DFT results

| crystal | space group | method | remark | result |
|---|---|---|---|---|
| ZrN | P-6m2, hexagonal | DFT (PBE) | doubtful: it includes the strain energy of another functional's geometry | relative energy E_rel vs. the NiAs-type polymorph 38.06 meV atom⁻¹ |
| Ru5Ni | P-6m2 | DFT-LDA | - | electronic DOS in a window of about ±0.2 eV centered on the Fermi energy 0.956 states/eV per atom |
| CuAgCl2 | R-3m, rhombohedral | DFT (PBE) | without LO-TO splitting | highest phonon wavenumber at q = 0 (without LO–TO splitting) 197 cm^-1 |
| BaZnCd2O4 | P4/mmm | MACE-MPA-0 (machine-learned potential) | - | enthalpy of formation -1.23 eV per atom |